Simulation summary

compound  symmetry  theory  volume per atom [Å³/atom]
tetragonal BaNi2As2  I4/mmm  PET-OMat-S (machine-learned potential)  20.3